InGaZnO₄ (amorphous, quench rate = 3 K/ps), Zn atom (bonded to 4 O; 2.80 Å from the defect) at an O vacancy holding two H (charge +2; as one H on metal and a hydroxyl; the missing O was bonded to 2 In and 1 Ga; nearest metals Ga at 1.9 Å, In at 2.0 Å, In at 2.3 Å, Ga at 3.3 Å and Zn at 3.6 Å) by LAK on r2SCAN geometries (remark: such values missed their lab check; a learned potential made the glass) => zinc-67 quadrupolar coupling C_Q 25.6 MHz